| Formula | Space group | System | Functional | Calculated band gap [eV] | measured |
|---|---|---|---|---|---|
| CsRbCd2Br6 | Fm-3m | - | PBE0 | 2.29 | - |
| GaAlSb2 | R3m | (11-20) surface, 8.7 Å film | HSE06@PBE | 1.15 | - |
| Al5InN6 | C2/m | (010) surface, 13.3 Å film | PBEsol | 0.39 | - |
| monoclinic SnGe | P2_1/m | - | LDA | 0.00 | - |
| monoclinic GaInSe2 | Cm | - | HSE06@PBE | 1.10 | - |
| orthorhombic MoW2Si6(001) slab | C222 | slab thickness = 13.2 Å | r2SCAN | 0.00 | - |
| monoclinic SnGeBi4Te8 | Cm | 2D form, 1L | rev-vdW-DF2 | 0.21 | - |
| monoclinic Al2GaInSb2As2 | Pm | - | PBE | 0.17 | - |
| rhombohedral Sn2SSe(11-20) slab | R-3m | slab thickness = 8.3 Å | HSE06@PBE | 1.21 | - |
| hexagonal CaKCO3F(11-20) slab | P-6m2 | slab thickness = 10.3 Å | r2SCAN | 4.71 | - |
| W2S3Se | Pm | sheet, 2 layers | rev-vdW-DF2 | 1.33 | - |
| CuTe2Cl | - | sheet | GLLB-SC | 2.18 | - |
| monoclinic PbSO3(010) slab | P2_1/m | slab thickness = 10.6 Å | HSE06@PBE | 4.24 | - |
| rhombohedral HgMgSe2 | R3m | - | PBE+D3(BJ) | 0.22 | - |
| BP | - | (110)-oriented slab, t ≈ 11 Å, outermost P atoms replaced with N | LDA | 0.32 | - |
| orthorhombic Ta2O5 | Cmmm | - | PBE0@PBE | 4.64 | Ta2O5 (phase not stated): band gap 3.9 eV |